## amorphous gallium-zinc oxide (2:1 Ga:Zn), Zn atom (neighbours O at 1.96, 1.98, 2.01 and 2.05 Å; nearest metal Ga at 2.71 Å; 6.53 Å from the defect) at an O vacancy holding one H (charge 0; as H on metal; the missing O was bonded to 2 Ga and 1 Zn; nearest metals Ga at 1.6 Å, Zn at 1.8 Å, Ga at 3.0 Å, Zn at 3.3 Å and Ga at 3.4 Å)
HSE06 on r²SCAN geometries results
remark: not checked against measurements; a learned potential made the glass; the isotropic part lacks core polarization; this form is never the stable one in HSE06
isotropic ⁶⁷Zn hyperfine coupling: 4.3 MHz
principal ⁶⁷Zn hyperfine value (smallest in size): 3.9 MHz
principal ⁶⁷Zn hyperfine value (middle in size): 4.5 MHz
principal ⁶⁷Zn hyperfine value (largest in size): 4.6 MHz

## a-InGaZnO (In:Ga:Zn = 1:3:6), Zn atom (neighbours O at 1.89 and 1.90 Å; nearest metal Zn at 2.63 Å; 1.75 Å from the defect) with the most spin in its sphere at an O vacancy with one H 4.0 Å away (charge 0; as H on metal; the missing O was bonded to 1 Ga and 3 Zn; the metals nearest to the vacant site are Zn at 1.6 Å, Zn at 1.7 Å, Zn at 1.8 Å, Zn at 3.5 Å and Zn at 3.5 Å)
r2SCAN results
remark: not checked against measurements; a learned potential made the glass; the isotropic part lacks core polarization; this form is never the stable one in HSE06
isotropic ⁶⁷Zn hyperfine coupling: 451 MHz
principal ⁶⁷Zn hyperfine value (smallest in size): 439 MHz
principal ⁶⁷Zn hyperfine value (middle in size): 443 MHz
principal ⁶⁷Zn hyperfine value (largest in size): 471 MHz

## a-InGaZnO (In:Ga:Zn = 1:1:4), Zn atom (neighbours O at 1.97, 1.98, 1.99 and 2.01 Å; nearest metal Ga at 2.83 Å; 5.25 Å from the defect) at an O vacancy with one H 2.2 Å away (charge 0; as H on metal; the missing O was bonded to 4 Zn; the metals nearest to the vacant site are Zn at 1.5 Å, Zn at 2.3 Å, Zn at 2.9 Å, Zn at 3.1 Å and Zn at 3.2 Å)
HSE06 on r²SCAN geometries results
remark: not checked against measurements; a learned potential made the glass; it may ionize in a larger cell; the isotropic part lacks core polarization; this form is never the stable one in HSE06
isotropic ⁶⁷Zn hyperfine coupling: 27.1 MHz
principal ⁶⁷Zn hyperfine value (smallest in size): 26.5 MHz
principal ⁶⁷Zn hyperfine value (middle in size): 26.5 MHz
principal ⁶⁷Zn hyperfine value (largest in size): 28.4 MHz